When IrW4Ta5 (space group P4/mmm) is calculated with DFT (r2SCAN), the field gradient Vzz (Ir) is -25.6 ×10²¹ V/m², the field gradient's asymmetry (Ir) is 0.00, the quadrupole coupling size (Ir) is 506 MHz and the highest NQR line (Ir) is 253 MHz.

We ran r²SCAN + SOC on In2MnSe2S2 (space group R3m) and found that its orbital moments (spins along [4 2 −1], Mn) is 0.016 μB and its orbital moments (spins along b, Mn) is 0.012 μB.

We ran r²SCAN + SOC on electrons in Sr2Te3O8 (space group C2/c) and found that its Seebeck coefficient at 300 K (doping 1e+21 per cm³) is -75 μV/K.

When Au2IrLa3 (space group C2/m) is calculated with DFT (r2SCAN), the field gradient Vzz (Ir) is -6.18 ×10²¹ V/m², the field gradient's asymmetry (Ir) is 0.13, the quadrupole coupling size (Ir) is 122 MHz and the highest NQR line (Ir) is 61.2 MHz.

We ran GW (G0W0@HSE06) on CuGeSiP3 (space group Cm) and found that its calculated band gap is 0.59 eV.

When PtCo2 (space group C2/m) is calculated with r²SCAN + SOC, the orbital moments (spins along [−0.70 0 1], Pt) is 0.089 μB and the orbital moments (spins along b, Pt) is 0.099 μB.

When NiRh6Zn (space group C2/m) is calculated with r²SCAN + SOC, the orbital moments (spins along [2 0 −1], Ni) is 0.063 μB.

We ran DFT (r2SCAN) on the 193Ir nuclear gamma resonance (NGR) spectrum of IrMnSrO6 (space group P312) and found that its quadrupole splitting (Ir) is 1.48 mm/s, its field gradient Vzz (Ir) is 9.61 ×10²¹ V/m² and its field gradient's asymmetry (Ir) is 0.00.

When InIrSr3 (space group Pmmn) is calculated with DFT (r2SCAN), the field gradient Vzz (Ir) is 9.86 ×10²¹ V/m², the field gradient's asymmetry (Ir) is 0.84, the quadrupole coupling size (Ir) is 195 MHz and the highest NQR line (Ir) is 108 MHz.

We ran r²SCAN shifted to the HSE06 gap on AlHgLi2F8 (space group Cmmm) and found that its refractive index at 589 nm is 1.53.

We ran r²SCAN with HSE06 band edges on Hf on Si's site in Na2HfSi2O7 (space group P-1) (site 2i at 0.19 0.56 0.66) and found that its transition level above valence band (+1/0) is 1.23 eV, its transition level below conduction band (0/-1) is 0.29 eV and its transition level below conduction band (-1/-2) is 0.05 eV.

We ran DFT (r2SCAN) on Pt2Co (space group P-3m1) and found that its field gradient Vzz (Pt) is 7.47 ×10²¹ V/m² and its field gradient's asymmetry (Pt) is 0.00.

We ran r²SCAN + SOC on Fe3ScGe2 (space group P6/mmm) and found that its magnetic anisotropy constant is -1.70 MJ/m³ and its magnetic anisotropy energy is -0.31 meV per magnetic atom.

We ran HSE06 + SOC on Na2Se2 (space group P6_3/mmc) and found that its undoped Seebeck coefficient with scattering by density of states (600 K) is -1016 μV/K.

We ran r²SCAN + SOC on monoclinic Co2NiSe4 and found that its orbital moments (spins along b, Co) is 0.019 μB, its orbital moments (spins along [0.02 0 1], Ni) is 0.055 μB and its orbital moments (spins along [0.02 0 1], Co) is 0.012 μB.

When IrCs2Cl6 (space group Fm-3m) is calculated with r²SCAN+rVV10, the calculated band gap with spin-orbit coupling is 0.36 eV.